{"compound": "amorphous Ga-Zn-O with Ga:Zn = 5:1", "system": "Ga atom (bonded to 5 O; 3.58 Å from the defect) at interstitial H (charge +1; as a hydroxyl; nearest metals Ga at 2.5 Å, Ga at 2.6 Å, Ga at 2.6 Å, Ga at 2.7 Å and Ga at 3.3 Å)", "method": "LAK on r2SCAN geometries", "remark": "such values missed their lab check; a learned potential made the glass; includes a lasting rearrangement of the glass", "quadrupole coupling C_Q of ⁷¹Ga [MHz]": 14.9}
{"compound": "amorphous indium gallium zinc oxide with an atomic ratio of In:Ga:Zn = 1:4:1", "system": "Ga atom (bonded to 5 O; 3.46 Å from the defect) at an O vacancy (charge 0; the missing O was bonded to 3 Ga; nearest metals Ga at 1.5 Å, Ga at 1.6 Å, Ga at 2.6 Å, Ga at 3.5 Å and Zn at 3.5 Å)", "method": "LAK on r2SCAN geometries", "remark": "such values missed their lab check; a learned potential made the glass", "quadrupole coupling C_Q of ⁷¹Ga [MHz]": -15.4}
{"compound": "amorphous In-Ga-O with In:Ga = 1:5", "system": "Ga atom (bonded to 5 O; 3.45 Å from the defect) at an O vacancy holding one H (charge -1; as H on metal; the missing O was bonded to 1 In and 2 Ga; nearest metals In at 1.8 Å, Ga at 2.0 Å, Ga at 2.2 Å, Ga at 3.3 Å and Ga at 3.5 Å)", "method": "DFT (r2SCAN)", "remark": "such values missed their lab check; a learned potential made the glass; metals trap two of the electrons, and in HSE06 such forms are almost never as stable as charge +1", "quadrupole coupling C_Q of ⁷¹Ga [MHz]": 15.8, "field-gradient asymmetry η": 0.51}
{"compound": "amorphous InGaZnO₄ quenched at 3 K/ps", "system": "Ga atom (bonded to 4 O; 2.98 Å from the defect) at an O vacancy with one H 2.1 Å away (charge -1; as H on metal; the missing O was bonded to 2 In, 1 Ga and 1 Zn; the metals nearest to the vacant site are In at 1.3 Å, In at 2.1 Å, Ga at 2.3 Å, Zn at 2.7 Å and Ga at 3.4 Å)", "method": "DFT (r2SCAN)", "remark": "such values missed their lab check; a learned potential made the glass; metals trap two of the electrons, and in HSE06 such forms are almost never as stable as charge +1", "quadrupole coupling C_Q of ⁷¹Ga [MHz]": -22.1, "field-gradient asymmetry η": 0.59}
{"compound": "amorphous Ga2O3", "system": "Ga atom (bonded to 5 O; 3.37 Å from the defect) at interstitial H (charge -1; as a hydroxyl; nearest metals Ga at 2.4 Å, Ga at 2.5 Å, Ga at 2.8 Å, Ga at 3.0 Å and Ga at 3.0 Å)", "method": "HSE06 on r2SCAN geometries", "remark": "such values missed their lab check; a learned potential made the glass; metals trap two of the electrons; includes a lasting rearrangement of the glass; the sign means little, as η is near 1", "quadrupole coupling C_Q of ⁷¹Ga [MHz]": -19.6}
{"compound": "amorphous In-Ga-O with In:Ga = 1:2", "system": "Ga atom (bonded to 5 O; 2.70 Å from the defect) at an O vacancy holding two H (charge 0; as two H on metals; the missing O was bonded to 3 Ga; nearest metals Ga at 1.9 Å, Ga at 2.3 Å, Ga at 2.4 Å, Ga at 2.9 Å and Ga at 3.0 Å)", "method": "HSE06 on r2SCAN geometries", "remark": "such values missed their lab check; a learned potential made the glass; the sign means little, as η is near 1", "quadrupole coupling C_Q of ⁷¹Ga [MHz]": -12.5}
{"compound": "amorphous Ga-Zn-O with Ga:Zn = 2:1", "system": "Ga atom (bonded to 4 O; 3.49 Å from the defect) at an O vacancy (charge 0; the missing O was bonded to 3 Ga; nearest metals Ga at 1.4 Å, Ga at 1.9 Å, Ga at 2.7 Å, Zn at 3.2 Å and Ga at 3.5 Å)", "method": "LAK on r2SCAN geometries", "remark": "such values missed their lab check; a learned potential made the glass", "quadrupole coupling C_Q of ⁷¹Ga [MHz]": 29.5}
{"compound": "amorphous Ga-Zn-O with Ga:Zn = 1:1", "system": "Ga atom (with a share of the trapped electrons; neighbours O at 1.87, 1.92 and 1.93 Å; nearest metal Ga at 2.64 Å; 1.58 Å from the defect) at an O vacancy (charge 0; the missing O was bonded to 3 Ga; nearest metals Ga at 1.6 Å, Ga at 1.7 Å, Ga at 2.4 Å, Zn at 3.0 Å and Zn at 3.4 Å)", "method": "HSE06 on r2SCAN geometries", "remark": "such values missed their lab check; a learned potential made the glass", "quadrupole coupling C_Q of ⁷¹Ga [MHz]": -14.5, "field-gradient asymmetry η": 0.61}
{"compound": "amorphous Ga-Zn oxide (Ga:Zn = 1:2)", "system": "Ga atom (bonded to 4 O; 3.85 Å from the defect) at interstitial H (charge -1; as H on metal; nearest metals Zn at 1.6 Å, Ga at 2.9 Å, Zn at 3.0 Å, Zn at 3.2 Å and Ga at 3.4 Å)", "method": "LAK on r2SCAN geometries", "remark": "such values missed their lab check; a learned potential made the glass; usually not the lowest form at this charge", "quadrupole coupling C_Q of ⁷¹Ga [MHz]": -18.2}
{"compound": "amorphous In-Ga-O with In:Ga = 1:1", "system": "Ga atom (bonded to 4 O; to 5 O without the defect; 2.28 Å from the defect) at an O vacancy holding two H (charge +2; as one H on metal and a hydroxyl; the missing O was bonded to 2 In and 2 Ga; nearest metals Ga at 2.0 Å, In at 2.3 Å, Ga at 2.3 Å, In at 3.0 Å and In at 3.3 Å)", "method": "DFT (r2SCAN)", "remark": "such values missed their lab check; a learned potential made the glass; the sign means little, as η is near 1", "quadrupole coupling C_Q of ⁷¹Ga [MHz]": 18.0, "field-gradient asymmetry η": 0.99}
{"compound": "amorphous indium gallium zinc oxide with an atomic ratio of In:Ga:Zn = 10:1:1", "system": "Ga atom (bonded to 4 O; 3.83 Å from the defect) at an O vacancy with one H 2.3 Å away (charge -1; as H on metal; the missing O was bonded to 3 In; the metals nearest to the vacant site are In at 1.5 Å, In at 1.9 Å, In at 2.3 Å, In at 3.1 Å and In at 3.5 Å)", "method": "DFT (r2SCAN)", "remark": "such values missed their lab check; a learned potential made the glass; it may ionize in a larger cell; metals trap two of the electrons, and in HSE06 such forms are almost never as stable as charge +1; the sign means little, as η is near 1", "quadrupole coupling C_Q of ⁷¹Ga [MHz]": 14.0, "field-gradient asymmetry η": 0.94}
{"compound": "amorphous indium gallium zinc oxide with an atomic ratio of In:Ga:Zn = 2:3:1", "system": "Ga atom (bonded to 4 O; 3.30 Å from the defect) at an O vacancy with one H 3.0 Å away (charge -1; as H on metal; the missing O was bonded to 2 Ga and 1 Zn; the metals nearest to the vacant site are Zn at 1.8 Å, In at 2.0 Å, In at 2.5 Å, Ga at 3.3 Å and Ga at 3.5 Å)", "method": "LAK on r2SCAN geometries", "remark": "such values missed their lab check; a learned potential made the glass; metals trap two of the electrons, and in HSE06 such forms are almost never as stable as charge +1; includes a lasting rearrangement of the glass", "quadrupole coupling C_Q of ⁷¹Ga [MHz]": 20.2}
{"compound": "amorphous In-Ga-Zn oxide (In:Ga:Zn = 1:1:2)", "system": "Ga atom (bonded to 4 O at 1.82 to 1.94 Å), defect-free, quenched sample 7", "method": "HSE06 on r2SCAN geometries", "remark": "such values missed their lab check; a learned potential made the glass", "quadrupole coupling C_Q of ⁷¹Ga [MHz]": 22.0}